{"compound": "dissociation of adsorbed SiICH2CHCH2 into adsorbed SiCH2CHCH2 and I on the Co/Si-terminated CoSi2(110) surface", "method": "rev-vdW-DF2", "stretched Si-I bond length in the TS geometry (bond breaking) [Å]": 3.62, "ν_imag of the transition state (magnitude, slab frozen) [1/cm]": 31, "q_ads(TS), net Bader charge [e]": -1.19, "ΔE_ZPE‡ for the forward reaction [eV]": -0.02}